Calculated properties

| Formula | Space group | System | Functional | Remark | Result |
|---|---|---|---|---|---|
| monoclinic ZrO2 | P21/c | Nb on Zr's site next to interstitial F, charge +1, spin 1/2, about C1 symmetry, nucleus: O with 1 F at 2.11 Å, 3 Zr at 2.20 to 2.25 Å and 1 O at 2.25 Å, with the most spin | PBEsol on HSE06 geometries | a lower, rearranged state exists | a$_{iso}$(¹⁷O) -40.2 MHz; A$_{dip}$(¹⁷O) (A∥ = A$_{iso}$ + 2A_dip) -95.3 MHz; C$_{Q}$(¹⁷O) -8.96 MHz; spin-up minus spin-down electron count in the atom's Voronoi cell 0.606 electrons |
| alpha-Al$_{2}$O$_{3}$ | - | pair made of Al-site La and Al-site Y, charge +2, spin 1, about C1 symmetry, nucleus: O with 3 Al at 1.87 to 2.01 Å and 1 O at 2.11 Å, with the most spin | HSE06 hybrid DFT | - | a$_{iso}$(¹⁷O) -28.9 MHz; A$_{dip}$(¹⁷O) (A∥ = A$_{iso}$ + 2A_dip) -47.8 MHz; C$_{Q}$(¹⁷O) -9.66 MHz; η$_{Q}$ 0.35; spin-up minus spin-down electron count in the atom's Voronoi cell 0.584 electrons; s-orbital spin population in the atom's PAW sphere 0.011 electrons |
| baddeleyite-type HfO$_{2}$ | - | pair made of Hf-site La and Hf-site Lu, charge -1, spin 1/2, about C1 symmetry, nucleus: O with 3 Hf at 2.13 to 2.21 Å and 1 La at 2.43 Å, 4.45 Å from the atom with the most spin | HSE06 hybrid DFT | this charge is never the stable one | a$_{iso}$(¹⁷O) -3.24 MHz; A$_{dip}$(¹⁷O) (A∥ = A$_{iso}$ + 2A_dip) -2.04 MHz; C$_{Q}$(¹⁷O) 0.97 MHz; η$_{Q}$ 0.42; spin-up minus spin-down electron count in the atom's Voronoi cell 0.011 electrons; p-projected spin magnetization within the atom's PAW sphere 0.010 electrons |
| HfZrO4 | Pc | W on Hf's site next to interstitial O, polar orthorhombic phase, Hf and Zr in alternate (001) planes, charge +1, spin 1/2, about C1 symmetry, nucleus: O with 1 Hf at 1.97 Å and 2 Zr at 2.01 to 2.08 Å, 2.48 Å from the atom with the most spin | HSE06 hybrid DFT | this charge is never the stable one | a$_{iso}$(¹⁷O) -2.82 MHz; A$_{dip}$(¹⁷O) (A∥ = A$_{iso}$ + 2A_dip) -2.40 MHz; C$_{Q}$(¹⁷O) 1.10 MHz; η$_{Q}$ 0.65; spin-up minus spin-down electron count in the atom's Voronoi cell 0.011 electrons; p-projected spin magnetization within the atom's PAW sphere 0.010 electrons |
| β-Ga$_{2}$O$_{3}$ | - | pair made of O-site F and Ga-site Mg, charge +1, spin 1/2, on the O site with 3 Ga at a mean 1.91 Å and the Ga site with 6 O at a mean 2.00 Å, about C1 symmetry, nucleus: O with 2 Ga at 1.92 to 2.11 Å and 1 Mg at 2.13 Å, with the most spin | HSE06 hybrid DFT | - | a$_{iso}$(¹⁷O) -52.9 MHz; A$_{dip}$(¹⁷O) (A∥ = A$_{iso}$ + 2A_dip) -129 MHz; C$_{Q}$(¹⁷O) -14.0 MHz; η$_{Q}$ 0.40; spin-up minus spin-down electron count in the atom's Voronoi cell 0.875 electrons; s-orbital spin population in the atom's PAW sphere 0.013 electrons |